According to r²SCAN, MgZnO2 (Pmc21) with 6.25% of the Zn sites occupied by Mo (1.3×10²¹ cm⁻³) (ordered alloy, periodic array of neutral dopants, at the undoped r2SCAN lattice, site symmetry 1, no spin-orbit coupling) (remark: not checked against measurements; another form is close in energy, and other methods may prefer it; dopant states pin the Fermi level, so the carrier count is an estimate) has a shift on doping of the lowest level into which the conduction band edge splits (majority spin) of -0.350 eV, a spectral weight of the lowest level into which the conduction band edge splits (majority spin) of 63 %, a shift on doping of the second-lowest level into which the conduction band edge splits (majority spin) of 0.588 eV and a spectral weight of the second-lowest level into which the conduction band edge splits (majority spin) of 29 %.
According to ωB97M-V//r2SCAN+rVV10, the reaction Y(acac)3* → Y(acac)3(g) at the added Y atom (originally bonded to 6 F) on YF3(010) with one added YF3 unit (1.66 nm² cell) (remark: not checked against measurements) has a desorption energy of the etch product of 2.47 eV.
According to r²SCAN, an O atom (bonded to 1 In, 1 Ga and 1 Zn; 3.76 Å from the defect) at interstitial H (charge +1; as a hydroxyl; nearest metals Zn at 2.4 Å, In at 2.7 Å, In at 2.7 Å, Zn at 2.9 Å and Zn at 3.0 Å) in amorphous InGaZnO_x (In/Ga/Zn molar ratio 2/1/3) (remark: not checked against measurements; a learned potential made the glass; without the cell's charged background, about 0.2 eV higher per unit of positive charge; with the core hole its sign may differ) has an initial-state O 1s binding-energy shift (relative to its element's mean in the defect-free film) of 0.22 eV and an initial-state O 1s binding-energy shift (relative to the same atom without the defect) of 0.27 eV.
At the PBEsol on r2SCAN geometries level, Rh migration by the interstitial mechanism in Ti2AlN in P63/mmc (remark: not checked against measurements) shows a migration barrier (within the (001) plane) of 0.27 eV, a upper bound on the migration barrier (in all three dimensions) of 8.25 eV and a solution energy at the highest saddle (against bulk Rh) of 1.16 eV.
At the ωB97M-V//r2SCAN+rVV10 level, MoF6 adsorbed on hydroxylated monoclinic HfO2(001), with 7.6 bridging OH per nm² (coverage 0.95 per nm², intact) (remark: not checked against measurements; at best metastable, as a reacted form is lower in r2SCAN+rVV10) shows an adsorption energy (negative if bound) of -1.63 eV.
According to r2SCAN ΔSCF, the Hf–O complex (Hf_Al–O_N) in AlN (charge 0, atom: Hf with 4 N at 2.03 to 2.93 Å and 1 O at 2.11 Å, part of the defect) (remark: such values missed their lab check, which had only other elements; the frozen core may make Hf's shifts 10 to 20% too large) has a core-level Hf 4f binding-energy shift (relative to Hf on Al's site at charge +1) of -1.32 eV, an initial-state part of the Hf 4f shift (relative to Hf on Al's site at charge +1) of -0.92 eV and a final-state (screening) part of the Hf 4f shift (relative to Hf on Al's site at charge +1) of -0.40 eV.
According to optB88-vdW on rev-vdW-DF2 geometries, an ordered monolayer of the phosphonic acid C7H9O3P (R-PO(OH)2 → RPO3H* + ½ H2, R = benzyl) on clean Ir(111) (3.93 molecules per nm², 2 per cell) (remark: not checked against measurements; a thicker slab probably binds a little more strongly) has a reaction energy per molecule (from the uncoated surface and the gas, negative if favourable) of -1.89 eV.
According to ωB97M-V//r2SCAN+rVV10, the etch step (*N)2(*NH)SiF + HCl(g) → (*N)(*NH)SiClF + *NH (HCl breaking the Si-N back bond (to *N)) on beta-Si3N4 (0001) surface bearing 6.0 NH2 and 6.0 NH per nm² (1.50 nm² cell) (remark: r2SCAN+rVV10 missed its lab check on barriers; a higher saddle may lie on the way; the saddle covers only a later part of the step) has an activation barrier (from the adsorbed state) of 2.57 eV and a transition-state energy (relative to the separated reactants) of 1.57 eV.